Computed values

compound	symmetry	method	remark	result
VWO5	#25	PET-OMat-S (machine-learned potential)	-	G_Hill 70.31 GPa; aggregate Young's modulus Y (VRH) 183.6 GPa; Poisson's ratio ν_H in the Hill approximation 0.305; longitudinal sound velocity v_l (polycrystalline) 6.696 km/s; transverse elastic wave velocity in the polycrystal 3.545 km/s; Θ_D (elastic) 497.3 K
BiPb2TaO6	#225	DFT-PBE	doubtful; without LO-TO splitting	highest-frequency Γ mode without LO–TO splitting 802 cm⁻¹